First-principles data

We ran r²SCAN on H interstitial in low-density amorphous InGaZnO4 (4.75 g/cm³) (168-atom cell, configuration 1, Fermi energy at the conduction band edge, ½H2 reference) (remark: a learned potential made the glass; the activation energy is too high, to judge by measurements) and found that its E_f + Em (lowest formation energy, long-range migration barrier), q = +1 is 0.31 eV.